Computed values

W$_4$Al in I4/m, No. 87; LDA; reflectance at a wavelength of 58.4 nm from time-dependent density functional theory 33.3 %; reflectance at a wavelength of 30.4 nm from time-dependent density functional theory 0.77 %; TDDFT absorption depth at 58.4 nm 7.7 nm; TDDFT absorption depth at 30.4 nm 15.3 nm
Os$_2$AlSi in Fm$\bar{3}$m, No. 225; LDA; reflectance at a wavelength of 58.4 nm from time-dependent density functional theory 34.6 %; reflectance at a wavelength of 30.4 nm from time-dependent density functional theory 0.85 %; TDDFT absorption depth at 58.4 nm 7.3 nm; TDDFT absorption depth at 30.4 nm 33.1 nm
WOsSi in Pnma, No. 62; r2SCAN; reflectance at a wavelength of 58.4 nm from time-dependent density functional theory 40.4 %; reflectance at a wavelength of 30.4 nm from time-dependent density functional theory 0.46 %; TDDFT absorption depth at 58.4 nm 6.4 nm; TDDFT absorption depth at 30.4 nm 19.3 nm
Zr$_5$Ir$_3$N in P6$_3$/mcm, No. 193; LDA; reflectance at a wavelength of 58.4 nm from time-dependent density functional theory 12.2 %; reflectance at a wavelength of 30.4 nm from time-dependent density functional theory 4.0 %; TDDFT absorption depth at 58.4 nm 9.3 nm; TDDFT absorption depth at 30.4 nm 9.4 nm
Si$_{35}$BC$_{35}$N in P31m, No. 157; r2SCAN; reflectance at a wavelength of 58.4 nm from time-dependent density functional theory 45.1 %; reflectance at a wavelength of 30.4 nm from time-dependent density functional theory 0.82 %; TDDFT absorption depth at 58.4 nm 9.5 nm; TDDFT absorption depth at 30.4 nm 46.5 nm
TcNiIr in Cmcm, No. 63; r2SCAN; reflectance at a wavelength of 58.4 nm from time-dependent density functional theory 23.8 %; reflectance at a wavelength of 30.4 nm from time-dependent density functional theory 0.88 %; TDDFT absorption depth at 58.4 nm 4.5 nm; TDDFT absorption depth at 30.4 nm 15.6 nm
Li2MgSiS4 in Pmn21; r2SCAN; reflectance at a wavelength of 58.4 nm from time-dependent density functional theory 6.0 %; reflectance at a wavelength of 30.4 nm from time-dependent density functional theory 0.14 %; TDDFT absorption depth at 58.4 nm 25.7 nm; TDDFT absorption depth at 30.4 nm 462.2 nm; attenuation length at λ = 30.4 nm normalized to its value at λ = 58.4 nm 18.0
AlAsO$_4$ in P2/c, No. 13; r2SCAN; reflectance at a wavelength of 58.4 nm from time-dependent density functional theory 25.2 %; reflectance at a wavelength of 30.4 nm from time-dependent density functional theory 1.08 %; TDDFT absorption depth at 58.4 nm 4.6 nm; TDDFT absorption depth at 30.4 nm 21.5 nm
Li$_2$BeSiS$_4$ in I$\bar{4}$, No. 82; LDA; reflectance at a wavelength of 58.4 nm from time-dependent density functional theory 8.9 %; reflectance at a wavelength of 30.4 nm from time-dependent density functional theory 0.20 %; TDDFT absorption depth at 58.4 nm 21.5 nm; TDDFT absorption depth at 30.4 nm 371.5 nm; attenuation length at λ = 30.4 nm normalized to its value at λ = 58.4 nm 17.3
Hf$_3$Ir$_5$B$_2$ in P4/mbm, No. 127; r2SCAN; reflectance at a wavelength of 58.4 nm from time-dependent density functional theory 22.4 %; reflectance at a wavelength of 30.4 nm from time-dependent density functional theory 3.84 %; TDDFT absorption depth at 58.4 nm 6.2 nm; TDDFT absorption depth at 30.4 nm 7.6 nm
cotunnite-type ThS$_2$; r2SCAN; reflectance at a wavelength of 58.4 nm from time-dependent density functional theory 9.5 %; reflectance at a wavelength of 30.4 nm from time-dependent density functional theory 1.03 %; TDDFT absorption depth at 58.4 nm 10.5 nm; TDDFT absorption depth at 30.4 nm 42.2 nm; attenuation length at λ = 30.4 nm normalized to its value at λ = 58.4 nm 4.0
K$_7$Li$_4$Ca$_4$Ag$_4$ in I4/mmm, No. 139; r2SCAN; reflectance at a wavelength of 58.4 nm from time-dependent density functional theory 0.50 %; reflectance at a wavelength of 30.4 nm from time-dependent density functional theory 0.36 %; TDDFT absorption depth at 58.4 nm 37.7 nm; TDDFT absorption depth at 30.4 nm 35.2 nm
beta-MnB; LDA; reflectance at a wavelength of 58.4 nm from time-dependent density functional theory 32.6 %; reflectance at a wavelength of 30.4 nm from time-dependent density functional theory 0.95 %; TDDFT absorption depth at 58.4 nm 6.1 nm; TDDFT absorption depth at 30.4 nm 27.4 nm
rocksalt TiN; LDA; reflectance at a wavelength of 58.4 nm from time-dependent density functional theory 20.4 %; reflectance at a wavelength of 30.4 nm from time-dependent density functional theory 1.7 %; TDDFT absorption depth at 58.4 nm 5.7 nm; TDDFT absorption depth at 30.4 nm 10.3 nm
V$_3$B$_3$C in Cmcm, No. 63; r2SCAN; reflectance at a wavelength of 58.4 nm from time-dependent density functional theory 36.6 %; reflectance at a wavelength of 30.4 nm from time-dependent density functional theory 0.34 %; TDDFT absorption depth at 58.4 nm 6.3 nm; TDDFT absorption depth at 30.4 nm 23.2 nm
orthorhombic PtSi; r2SCAN; reflectance at a wavelength of 58.4 nm from time-dependent density functional theory 17.1 %; reflectance at a wavelength of 30.4 nm from time-dependent density functional theory 1.19 %; TDDFT absorption depth at 58.4 nm 8.7 nm; TDDFT absorption depth at 30.4 nm 16.0 nm